First-principles data

At the BEEF-vdW on rev-vdW-DF2 geometries level, an ordered monolayer of the thiol C11H25NS (R-SH → RS* + ½ H2, R = 11-aminoundecyl) on pristine (111) facet of Cu (4.55 molecules per nm², 1 per cell) (remark: not checked against measurements) shows a work function of the uncoated surface of 4.98 eV.